Computed values

Y2CuSe in Cmcm / PET-OMAD-S (machine-learned potential) (remark: without LO-TO splitting) / maximum zone-center phonon frequency (no LO-TO splitting) 228 cm^-1
Cu₃AgPt in I4mm, tetragonal, neutral Pt monovacancy (V_{Pt}), 45-atom supercell, elemental reference states / rev-vdW-DF2 (remark: doubtful: it includes the strain energy of another functional's geometry) / formation energy 1.3 eV
Y4SbBi3 in P2/c, neutral Y vacancy (next to 4 Bi and 2 Sb), 32-atom cell, from the pure elements / PBEsol / formation energy 4.2 eV
Sr2FePbO6 in P21/c, neutral H interstitial, 40-atom cell / r²SCAN (remark: not the ground state) / average DOS within approximately ±0.4 eV of the Fermi level 0.103 states/eV per atom / spin polarization near the Fermi level 91.08 % / net spin magnetisation per cell 17 μB / maximum site-projected spin moment 3.693 μB